DFT results

Compound, Space group, System, Theory, Result
Ca2SnSe3 (10-12), "P-3m1, no. 164", "Ca2SnSe3-terminated, with Ca2SnSe3 beneath", r²SCAN+rVV10, outward relaxation of surface Se atoms relative to the slab center 0.00 angstrom; outward relaxation of surface Ca atoms relative to the slab center -0.09 angstrom; outward relaxation of surface Sn atoms relative to the slab center -0.07 angstrom
SmEr3S6 (001), "P2_1/m, no. 11", "S-terminated, with Er beneath", r²SCAN, outward relaxation of surface S atoms relative to the slab center 0.12 angstrom